Computed values

* tetragonal V4Mo3Ir (space group P4/mmm): r²SCAN volume-normalized absorption cross section of a small nanosphere in water (400–700 nm) 9.1 μm²/μm³, volume-normalized absorption cross section of a small nanosphere in water (700–1350 nm) 3.5 μm²/μm³
* cubic CoIrP (space group F-43m): r²SCAN volume-normalized absorption cross section of a small nanosphere in water (400–700 nm) 16 μm²/μm³, volume-normalized absorption cross section of a small nanosphere in water (700–1350 nm) 7.1 μm²/μm³
* rhombohedral Sb8Se3 (space group R-3m): r2SCAN+rVV10 volume-normalized absorption cross section of a small nanosphere in water (400–700 nm) 8.0 μm²/μm³, volume-normalized absorption cross section of a small nanosphere in water (700–1350 nm) 2.4 μm²/μm³
* orthorhombic BaAuGe2 (space group Cmcm): r²SCAN volume-normalized absorption cross section of a small nanosphere in water (400–700 nm) 16 μm²/μm³, volume-normalized absorption cross section of a small nanosphere in water (700–1350 nm) 5.3 μm²/μm³
* trigonal Nb3W2Mo4 (space group P-3m1): r²SCAN volume-normalized absorption cross section of a small nanosphere in water (400–700 nm) 11 μm²/μm³, volume-normalized absorption cross section of a small nanosphere in water (700–1350 nm) 3.8 μm²/μm³
* tetragonal SrY2Ir2 (space group I4/mmm): r²SCAN volume-normalized absorption cross section of a small nanosphere in water (400–700 nm) 15 μm²/μm³, volume-normalized absorption cross section of a small nanosphere in water (700–1350 nm) 6.4 μm²/μm³
* tetragonal Zr3Fe2Ir (space group P4/mmm): r²SCAN volume-normalized absorption cross section of a small nanosphere in water (400–700 nm) 13 μm²/μm³, volume-normalized absorption cross section of a small nanosphere in water (700–1350 nm) 4.6 μm²/μm³
* orthorhombic CuAu5In2 (space group Pbam): r²SCAN volume-normalized absorption cross section of a small nanosphere in water (400–700 nm) 20 μm²/μm³, volume-normalized absorption cross section of a small nanosphere in water (700–1350 nm) 2.6 μm²/μm³
* monoclinic Ag2SeS (space group Cm): r²SCAN volume-normalized absorption cross section of a small nanosphere in water (400–700 nm) 43 μm²/μm³, volume-normalized absorption cross section of a small nanosphere in water (700–1350 nm) 4.4 μm²/μm³
* orthorhombic Sr2Pt4Al5 (space group Fmmm): r²SCAN volume-normalized absorption cross section of a small nanosphere in water (400–700 nm) 19 μm²/μm³, volume-normalized absorption cross section of a small nanosphere in water (700–1350 nm) 5.3 μm²/μm³
* orthorhombic V3Ru5 (space group Cmmm): r²SCAN volume-normalized absorption cross section of a small nanosphere in water (400–700 nm) 5.9 μm²/μm³, volume-normalized absorption cross section of a small nanosphere in water (700–1350 nm) 2.3 μm²/μm³
* tetragonal La2Ni4AgSn3 (space group P-4m2): r²SCAN volume-normalized absorption cross section of a small nanosphere in water (400–700 nm) 22 μm²/μm³, volume-normalized absorption cross section of a small nanosphere in water (700–1350 nm) 6.9 μm²/μm³
* cubic MgRuRhSi (space group F-43m): r²SCAN volume-normalized absorption cross section of a small nanosphere in water (400–700 nm) 17 μm²/μm³, volume-normalized absorption cross section of a small nanosphere in water (700–1350 nm) 11 μm²/μm³
* Ca2IrSi2 (space group C2/m): r²SCAN volume-normalized absorption cross section of a small nanosphere in water (400–700 nm) 16 μm²/μm³, volume-normalized absorption cross section of a small nanosphere in water (700–1350 nm) 6.9 μm²/μm³
* monoclinic Ti3CS3 (space group P2_1/m): r²SCAN volume-normalized absorption cross section of a small nanosphere in water (400–700 nm) 15 μm²/μm³, volume-normalized absorption cross section of a small nanosphere in water (700–1350 nm) 6.0 μm²/μm³
* orthorhombic SrPdZn2Sn (space group Imm2): r²SCAN volume-normalized absorption cross section of a small nanosphere in water (400–700 nm) 24 μm²/μm³, volume-normalized absorption cross section of a small nanosphere in water (700–1350 nm) 5.3 μm²/μm³